Calculated properties

Task: estimate the PBEsol result for W_Pd in TiPd2 (No. 139) (1 in 18).
Answer: near-Fermi-level density of states (DOS, window half-width ≈ 0.4 eV) 0.737 states/eV per atom

Task: estimate the PBEsol+D3(BJ) result for a two-dimensional (2D) nanosheet of Sn2S3Se (No. 2) (1 layer).
Answer: CBM effective mass 0.34 m_0

Task: estimate the BEEF-vdW result for Fe substituting for V in Li3VOF5 (P1) (1 in 4) (remark: doubtful: the moment doesn't fit the electron count, so bands are partly filled on this k-mesh).
Answer: net μ_spin per cell 6.715 Bohr magnetons and largest on-site spin moment 3.018 Bohr magnetons

Task: estimate the HSE06 result for the (110) surface of TiPd2Zn3 (P4mm) (6.7 Å film).
Answer: theoretical E_gap 0.00 eV

Task: estimate the PBEsol result for Al2Si2O7 (C2/m).
Answer: directional harmonic mean hole mass ⟨1/m_h*⟩⁻¹ 1.969 m_0, G_VRH 79.65 GPa, VRH Young's modulus 210.9 GPa, Poisson's ratio (Hill) 0.324 and longitudinal acoustic velocity (polycrystalline average) 9.448 km/s

Q: What does HSE06 give for ScGaIn6Al2N10 (No. 5)?
A: The average bond length from Sc to its 4 closest atoms is 2.090 Å and the average bond length from Ga to its 4 closest atoms is 1.976 Å.

Task: estimate the r²SCAN result for Hf4Fe2PdPtSb4 (No. 82).
Answer: volume per atom 19.8 Å3/atom

Task: estimate the PBEsol result for Ru_Ti in 1T-TiS2 (1 in 9) (remark: doubtful: the moment doesn't fit the electron count, so bands are partly filled on this k-mesh).
Answer: net μ_spin per cell 0.984 Bohr magnetons and largest on-site spin moment 0.462 Bohr magnetons